Calculated properties

InGaZnO4 (P2/m), Al_Zn-V_In pair, Ga and Zn arranged in rows, -2 charge state, 6-fold oxygen-coordinated In site, bond lengths 2.15 to 2.21 Å by r²SCAN (remark: such values missed their lab check) => initial-state chemical shift of the oxygen 1s binding energy for one atom 1.2 Å from the centre of the defect, referenced to the perfect lattice -1.46 eV, initial-state chemical shift of the oxygen 1s binding energy for one atom 1.9 Å from the centre of the defect, referenced to the perfect lattice -0.27 eV, initial-state O 1s core-level shift (CLS) in binding energy vs. pristine bulk, mean over 2 atoms 2.8 Å from the defect centre -1.44 eV, initial-state O 1s core-level shift (CLS) in binding energy vs. pristine bulk, mean over 2 atoms 3.1 Å from the defect centre -0.23 eV, initial-state chemical shift of the oxygen 1s binding energy for one atom 3.2 Å from the centre of the defect, referenced to the perfect lattice -1.44 eV, initial-state chemical shift of the oxygen 1s binding energy for one atom 3.3 Å from the centre of the defect, referenced to the perfect lattice -1.42 eV
quartz (SiO2) (P3221), B_Si-Na_i pair, charge state 0 by r²SCAN (remark: such values missed their lab check) => initial-state O 1s core-level shift (CLS, binding-energy scale) from pristine bulk for one atom in the shell 3.0 Å from the defect center, higher in value of the shell's 2 site classes 0.48 eV, initial-state chemical shift of the oxygen 1s binding energy for one atom 3.3 Å from the centre of the defect, referenced to the perfect lattice 0.59 eV, initial-state chemical shift of the silicon 2p binding energy for one atom 3.3 Å from the centre of the defect, referenced to the perfect lattice -0.38 eV, initial-state chemical shift of the oxygen 1s binding energy for one atom 3.5 Å from the centre of the defect, referenced to the perfect lattice 0.65 eV, silicon 2p initial-state core-level shift (CLS) in binding energy with respect to the pristine crystal, for the one atom with the lower value among 2 inequivalent types 3.8 Å from the center of the defect -0.48 eV, initial-state Si 2p core-level shift (CLS, binding-energy scale) from pristine bulk for one atom in the shell 3.8 Å from the defect center, higher in value of the shell's 2 site classes 0.37 eV